Simulation summary

When Cu2ZnCl4 in Fd-3m, No. 227 is calculated with r2SCAN, the atomic volume is 19 Å3/atom.
When CuInSe2:Li (N_Li = 10^15.7 cm⁻³, T_growth = 680 °C, anion share = 1, Cu share = 0.8) is calculated with HSE with 33% exact exchange, the acceptor ionisation energy is 0.0386 eV and the dopant supersaturation is -1.16 eV.
When Na2HfI6 in R-3, No. 148 is calculated with r2SCAN+rVV10, the magnetization M is 0.0 Bohr magnetons per atom.
When a (101) slab of ScCoSn in Pnma, No. 62 is calculated with RPBE, the adsorption energy of intact N2 (RPBE) is -0.85 eV.
When cadmium metaphosphate in I-4, No. 82 is calculated with r2SCAN, the volumetric mass density is 3.41 g/cc, the energy relative to the most stable decomposition products is 78 meV per atom and the E_coh is 4.86 eV/atom. In experiments on CdP2O6 (orthorhombic, P212121), the density is 3.88 g/cm³ (X-ray diffraction).
When Ba2Pd2Sn in C2/c, No. 15 (compare: structure) is calculated with LDA, the volume in the local-density approximation is 25.72 Å3/atom and the LDA formation energy is -0.705 eV/atom.
When the (100) surface of PbHfO4 in Cmmm is calculated with r2SCAN+rVV10, the surface energy is 1.1 J/m^2.
When a (31-1) slab of RbInO in C2/m, No. 12 is calculated with HSE06, with the vacuum from r2SCAN+rVV10, the ionisation potential at the HSE06 level is 2.86 eV and the depth of the HSE06 conduction band minimum below the vacuum level is 1.69 eV.
We ran r2SCAN on MnCo5Ge2 in P4/mmm, No. 123 and found that its magnetization M is 1.3 Bohr magnetons per atom.
When ThNi3Al2 in Cmmm, No. 65 is calculated with r2SCAN+rVV10, the E_form is -0.6 eV/atom.
We ran RPBE on the Rh/Ir(111) slab with an applied strain of +2% and found that its εd is -1.70 eV, its energy of the most favorable exchange with the second layer is 0.14 eV and its height of OH above the scaling line is -0.01 eV.
We ran r2SCAN on magnesium-doped CuGaO2 with a dopant concentration of 10^19.6 cm⁻³, annealed at 450 °C after growth at 1100 °C, an anion share of 0.6, a copper share of 1 and a hydrogen partial pressure of 10^−1 bar (remark: hydrogen from H2 or its compound with the anion, whichever gives it the lower chemical potential) and found that its log10 of the free hole concentration p in cm⁻³ is 20.14 and its acceptor ionisation energy is 0.452 eV.
We ran r2SCAN+rVV10 on CsRbPtGe in P3m1, No. 156 and found that its volumetric mass density is 5.49 g/cc, its energy relative to the most stable decomposition products is 27 meV per atom, its E_coh is 3.25 eV/atom and its electronic density of states at the Fermi level N(EF) is 0.33 per eV per atom.
When a (114) slab of La3Cu4Ge4 in Immm, No. 71 is calculated with PET-MAD, on a structure that it relaxed and DFT didn't, the H adsorption energy from a machine-learned potential (structure relaxed with the same potential) is -0.91 eV.
We ran r2SCAN on RaPdAs in P213, No. 198 and found that its volumetric mass density is 8.27 g/cc, its energy relative to the most stable decomposition products is -52 meV per atom, its E_coh is 3.77 eV/atom and its electronic density of states at the Fermi level N(EF) is 0.27 per eV per atom.
We ran HSE06 on CaLaI5 in P2/m and found that its calculated Eg^dir is 2.59 eV.